Calculated properties

## ScTiCo6 [Fm-3m], double counting: fixed, bands: r2scan, kelvin: 600
r²SCAN+DMFT at 600 K with a fixed double counting, paramagnetic results
paramagnet's gap by DMFT: 0.0 eV
paramagnet's largest lasting local moment along one axis by DMFT: 0.30 μB
largest instantaneous local moment along one axis by DMFT: 1.58 μB

## ScMnFe [Cmcm], double counting: fixed, kelvin: 600
PBEsol+DMFT at 600 K with a fixed double counting, paramagnetic results
paramagnet's gap by DMFT: 0.0 eV
mass enhancement by DMFT: 2.90
electronic heat capacity coefficient γ by DMFT, per formula unit: 37.8 mJ/(mol K²)
lasting local moment by DMFT: 2.00 μB
instantaneous local moment by DMFT: 2.77 μB

## Nb3As [P42/n]
PBEsol+DMFT at 600 K with a fixed double counting, paramagnetic results
paramagnet's gap by DMFT: 0.0 eV
mass enhancement by DMFT: 1.10
electronic heat capacity coefficient γ by DMFT, per formula unit: 6.9 mJ/(mol K²)
largest instantaneous local moment along one axis by DMFT: 1.74 μB
paramagnet's largest lasting local moment along one axis by DMFT: 0.10 μB
observed: band gap = 0 eV (Ti3P type, a metal, no gap)

## CoPd3S [R-3c], double counting: fixed, bands: pbesol, kelvin: 600
PBEsol+DMFT at 600 K with a fixed double counting, paramagnetic results
paramagnet's gap by DMFT: 0.0 eV
mass enhancement by DMFT: 2.53
electronic heat capacity coefficient γ by DMFT, per formula unit: 31.8 mJ/(mol K²)
paramagnet's largest lasting local moment along one axis by DMFT: 1.09 μB
largest instantaneous local moment along one axis by DMFT: 1.61 μB

## TmFeRh2 [Fm-3m], double counting: fixed, bands: pbesol, kelvin: 600
PBEsol+DMFT at 600 K with a fixed double counting, paramagnetic results
remark: 4f levels left out; 4f moments left out
paramagnet's gap by DMFT: 0.0 eV
paramagnet's largest lasting local moment along one axis by DMFT: 2.98 μB
largest instantaneous local moment along one axis by DMFT: 3.10 μB

## V4MnFe2 [I4/mmm], double counting: fixed, bands: r2scan, kelvin: 600
r²SCAN+DMFT at 600 K with a fixed double counting, paramagnetic results
paramagnet's gap by DMFT: 0.0 eV

## Cr8GaGe3C4 [P-6m2], double counting: fixed, bands: pbesol, kelvin: 600
PBEsol+DMFT at 600 K with a fixed double counting, paramagnetic results
paramagnet's gap by DMFT: 0.0 eV
mass enhancement by DMFT: 1.70
electronic heat capacity coefficient γ by DMFT, per formula unit: 64.4 mJ/(mol K²)
paramagnet's largest lasting local moment along one axis by DMFT: 0.77 μB
largest instantaneous local moment along one axis by DMFT: 2.11 μB

## Co6BeSi12 [C2/m], double counting: fixed, bands: r2scan, kelvin: 600
r²SCAN+DMFT at 600 K with a fixed double counting, paramagnetic results
paramagnet's gap by DMFT: 0.0 eV
mass enhancement by DMFT: 1.09

## Ta2Mn3Co [P63/mmc], double counting: fixed, bands: pbesol, kelvin: 600
PBEsol+DMFT at 600 K with a fixed double counting, paramagnetic results
paramagnet's gap by DMFT: 0.0 eV
mass enhancement by DMFT: 1.64
electronic heat capacity coefficient γ by DMFT, per formula unit: 41.9 mJ/(mol K²)
paramagnet's largest lasting local moment along one axis by DMFT: 0.78 μB
largest instantaneous local moment along one axis by DMFT: 2.21 μB

## FeNb4Te4 [Ibam], double counting: fixed, bands: pbesol, kelvin: 600
PBEsol+DMFT at 600 K with a fixed double counting, paramagnetic results
paramagnet's gap by DMFT: 0.0 eV
mass enhancement by DMFT: 1.49
electronic heat capacity coefficient γ by DMFT, per formula unit: 30.1 mJ/(mol K²)
paramagnet's largest lasting local moment along one axis by DMFT: 0.69 μB
largest instantaneous local moment along one axis by DMFT: 1.90 μB

## Ta3WMn4 [Im-3m], double counting: fixed, bands: pbesol, kelvin: 600
PBEsol+DMFT at 600 K with a fixed double counting, paramagnetic results
paramagnet's gap by DMFT: 0.0 eV
mass enhancement by DMFT: 1.20
electronic heat capacity coefficient γ by DMFT, per formula unit: 9.2 mJ/(mol K²)
paramagnet's largest lasting local moment along one axis by DMFT: 0.18 μB
largest instantaneous local moment along one axis by DMFT: 1.78 μB

## Mn3Al2C [P4_132], double counting: fixed, bands: r2scan, kelvin: 600
r²SCAN+DMFT at 600 K with a fixed double counting, paramagnetic results
paramagnet's gap by DMFT: 0.0 eV
paramagnet's largest lasting local moment along one axis by DMFT: 1.10 μB
largest instantaneous local moment along one axis by DMFT: 2.17 μB